Simulation summary

When Ba4AgBi3O12 [Im-3m, #229] is calculated with r2SCAN (remark: has imaginary modes; without LO-TO splitting), the highest optical phonon frequency at Γ is 569 cm-1.

When Cs3FeS3 [Cmce, #64] is calculated with r²SCAN+rVV10 (remark: has imaginary modes; without LO-TO splitting), the highest optical phonon frequency at Γ is 364 cm-1.

When LaMnF5 [C2/c, #15] is calculated with r²SCAN+U (remark: without LO-TO splitting), the highest optical phonon frequency at Γ is 492 cm-1.

We ran r2SCAN on LiInSiO4 olivine (remark: without LO-TO splitting) and found that its highest optical phonon frequency at Γ is 1044 cm-1.

When Cu5ScS4 [Immm, #71] is calculated with r2SCAN (remark: has imaginary modes; without LO-TO splitting), the highest optical phonon frequency at Γ is 337 cm-1.

When KCrO3Cl [P21/c] is calculated with r2SCAN (remark: without LO-TO splitting), the highest optical phonon frequency at Γ is 1027 cm-1.

When YOs2Si2 [I4/mmm, #139] is calculated with r2SCAN (remark: without LO-TO splitting), the highest optical phonon frequency at Γ is 413 cm-1.

When SrGeS2 [Pmc21] is calculated with r2SCAN (remark: without LO-TO splitting), the highest optical phonon frequency at Γ is 378 cm-1.

We ran r2SCAN on La3Y2Ga3O12 [Ia-3d, #230] (remark: without LO-TO splitting) and found that its highest optical phonon frequency at Γ is 685 cm-1.

When SrAl2O4 [P6122] is calculated with r2SCAN (remark: has imaginary modes; without LO-TO splitting), the highest optical phonon frequency at Γ is 937 cm-1.

We ran r²SCAN+rVV10 on orthorhombic thallium bromide (remark: without LO-TO splitting) and found that its highest optical phonon frequency at Γ is 83 cm-1.

When Sr2Ge3O8 [C2/m, #12] is calculated with r2SCAN (remark: without LO-TO splitting), the highest optical phonon frequency at Γ is 711 cm-1.

When MnSeO3 [P21/c] is calculated with r²SCAN+U (remark: without LO-TO splitting), the highest optical phonon frequency at Γ is 846 cm-1.

We ran r2SCAN on Ca3Sc2(SeO3)6 [R-3c, #167] (remark: without LO-TO splitting) and found that its highest optical phonon frequency at Γ is 867 cm-1.

We ran r2SCAN on BaYSi4N7 [P63mc, #186] (remark: without LO-TO splitting) and found that its highest optical phonon frequency at Γ is 1045 cm-1.

We ran r²SCAN+U on Mn2AsPO7 [Cm] (remark: without LO-TO splitting) and found that its highest optical phonon frequency at Γ is 1058 cm-1.